Computed values

| compound | system | functional | remark | result |
|---|---|---|---|---|
| a-InGaZnO (In:Ga:Zn = 5:1:3) | In atom (bonded to 5 O; to 6 O without the defect; 2.44 Å from the defect) at an O vacancy (charge +2; the missing O was bonded to 4 In; nearest metals In at 2.2 Å, In at 2.4 Å, In at 2.4 Å, In at 2.4 Å and Zn at 3.6 Å) | r²SCAN | such values missed their lab check, which had only other elements; a learned potential made the glass | ¹¹⁵In nuclear quadrupole coupling constant (C_Q) -164 MHz; quadrupolar asymmetry 0.67 |
| a-InGaZnO (In:Ga:Zn = 10:1:1) | In atom (bonded to 5 O; 2.42 Å from the defect) at an O vacancy (charge +2; the missing O was bonded to 4 In; nearest metals In at 2.3 Å, In at 2.4 Å, In at 2.4 Å, In at 2.8 Å and In at 3.4 Å) | r²SCAN | such values missed their lab check, which had only other elements; a learned potential made the glass | ¹¹⁵In nuclear quadrupole coupling constant (C_Q) 134 MHz; quadrupolar asymmetry 0.75 |
| a-InGaZnO (In:Ga:Zn = 2:1:2) | In atom (bonded to 6 O at 2.08 to 2.45 Å), defect-free, melt-quenched sample 1 | r2SCAN with semicore states | such values missed their lab check, which had only other elements; a learned potential made the glass | ¹¹⁵In nuclear quadrupole coupling constant (C_Q) 210 MHz |
| a-InGaZnO (In:Ga:Zn = 4:2:3) | In atom (bonded to 6 O at 2.09 to 2.25 Å) (the lower in coupling of 2 such), defect-free, melt-quenched sample 2 | HSE06 on r2SCAN geometries | such values missed their lab check, which had only other elements; a learned potential made the glass | ¹¹⁵In nuclear quadrupole coupling constant (C_Q) 90 MHz |